| compound | case | method | remark | stable charge across the gap of amorphous InGaZnO4 [e] |
|---|---|---|---|---|
| V_O–2H complex near the a-SiO$_2$/a-InGaZnO$_4$ interface in model 2 | 6.6 angstroms inside the InGaZnO$_4$ (amorphous) from interface 1 | DFT (r2SCAN) | one site in one model; shallow levels aren't counted; the passivant doesn't stay bonded at the defect; includes a wider rearrangement of the stack | 4 |